1. Nd3Cu3Sb4 (space group I-43d): r²SCANh E_f -1.0 eV atom⁻¹
2. Ta3Pd6Hg2 (space group Pmmn): r²SCAN+rVV10 E_f -0.3 eV atom⁻¹
3. ZnIn2SiAs4 (space group I-4): DFT-r2SCAN E_f -0.3 eV atom⁻¹
4. Sr2ThIr8PbGe6Si2 (space group P4/mmm): DFT-PBEsol E_f -0.6 eV atom⁻¹
5. Ca2Mg3AgAs4 (space group P-3m1): DFT-r2SCAN E_f -0.9 eV atom⁻¹
6. W4NiSi8P16 (space group R3m), spin polarization neglected: r²SCAN+rVV10 E_f -0.3 eV atom⁻¹
7. Fe11B3 (space group Fm-3m): DFT-r2SCAN E_f -0.1 eV atom⁻¹
8. Mg11(CN2)9(OH)2Cl2 (space group P-3m1): r²SCAN+rVV10 E_f -1.0 eV atom⁻¹